adsorbed O atom on CH2CHCH2-precovered Ir(211), CH2CHCH2 precoverage 1.8 × 10¹⁴ cm⁻², periodic surface cell of 1.09 square nanometres | optB88-vdW//rev-vdW-DF2 (remark: the same calculation in rev-vdW-DF2 missed its lab check on clean surfaces) | formation energy with H2O(g) and H2(g) as reference states -0.17 eV | ΔE_ads relative to the clean surface (positive = weaker adsorption) 0.09 eV